First-principles data

At the HSE06 level, Li2NaRh3Sn3Zr3 (Imm2, #44) shows a maximum first-shell Na–neighbour separation r_max of 2.848 Å. At the HSE06 level, Na2AuCoO4 (Cm) shows a maximum first-shell Na–neighbour separation r_max of 2.621 Å. According to r2SCAN, double perovskite La2NaO6Ta ((010) biaxial strain, ε = -0.8%) has a maximum first-shell Na–neighbour separation r_max of 2.363 Å and an out-of-plane strain normal to (010) of 0.740 %. At the r2SCAN level, GaH4InNa2 (Amm2, #38) (+2.4% uniaxial strain parallel to [001]) shows a maximum first-shell Na–neighbour separation r_max of 2.603 Å and an average Poisson strain of -0.254 %.